[r2SCAN+rVV10] clean (0001) surface of ruthenium, reaction Ru(tmm)(CO)3 → C7H5O3Ru* + H* (by C-H scission; Ru(tmm)(CO)3 = tricarbonyl(trimethylenemethane)ruthenium) at a full inhibitor layer of ethanol (bound by EtOH → C2H5O* + ½ H2; 5.7 per nm²), slab cell with a surface area of 1.57 nm² (remark: an unconfirmed saddle; the inhibitors move aside, over an unknown barrier): r‡(C–H) for the reacting atoms = 1.68 Å, r‡(H–Ru) for the reacting atoms = 1.64 Å, r‡(C–Ru) for the reacting atoms = 2.14 Å
[binary-encounter-Bethe (BEB) theory on Hartree-Fock orbitals with an ωB97M-V threshold] gaseous HfCpF2, name: (cyclopentadienyl)difluorohafnium (remark: not checked against measurements; Hartree-Fock's electronic state may differ from DFT's): maximum total electron ionization cross section σ_max = 15.7 Å², E(σ_max) for electron-impact ionization = 83 eV
[ωB97M-V/SMD//B3LYP-D4] Si-O bond breaking by HF + H3O⁺ (aqueous, SiO_xN_y cluster model Si(NH2)3-OSiH3), 3 additional explicit water molecules, 1 M preassociated etchant, associative pathway (remark: this method missed its lab check; in ωB97M-V/SMD it lies below a neighboring minimum, so is no barrier from that side): free energy at 25 °C of the second activated complex (2 hydrogen transfers) relative to the sum of the individual reactant free energies = -69.3 kJ mol⁻¹, Gibbs free energy of the fourth transition state (H transfer) relative to the separated reactants at 25 °C = -91.3 kJ mol⁻¹
[rev-vdW-DF2] the reaction SiClF3* → SiClF2* + F* on Si-terminated CoSi2(111) (remark: not checked against measurements): energy of reaction with all species adsorbed separately = -0.48 eV
[rev-vdW-DF2] the reaction CHNH2* → CNH2* + H* on Ni/Si-terminated NiSi(010) (axes b < a < c) (remark: not checked against measurements): energy of reaction with all species adsorbed separately = 0.29 eV
[B3LYP-D4/C-PCM] transition state 3 of the Si(NH2)3-NHBH2 + HF2⁻ reaction in water (Si–N scission pathway, cluster model of SiBN), 3 further explicit waters, etchant at 1 mol/L, associative path; at this point: Si-N breaks and H transfer: d(Si–N) for the bond to the leaving group = 1.995 Å, imaginary-mode frequency νi (magnitude) = 617 cm-1
[rev-vdW-DF2//r2SCAN+rVV10] initially bare Si0.5Ge0.5(100), with buckled dimers (p(2×2)), after adsorbing 4.9 HF per nm², removal of one surface atom as GeF4(g), A = 1.23 nm² per surface cell (remark: not checked against measurements; a rebuilt layer, which a real surface needn't reach; an upper bound; one random arrangement of the alloy): removal energy of the most easily removed site found, with surface species providing any ligands = 9.48 eV
[r²SCAN] non-crystalline InGaZnO4, In atom (bonded to 5 O; 3.10 Å from the defect) at an O vacancy holding one H (charge -1; as H on metal; the missing O was bonded to 3 In; nearest metals In at 1.9 Å, In at 2.0 Å, In at 2.2 Å, Zn at 3.0 Å and In at 3.1 Å) (remark: such values missed their lab check, which had only other elements; a learned potential made the glass; it may ionize in a larger cell; metals trap two of the electrons, and in HSE06 such forms are almost never as stable as charge +1): ¹¹⁵In quadrupolar coupling constant C_Q = 269 MHz, EFG asymmetry parameter η = 0.64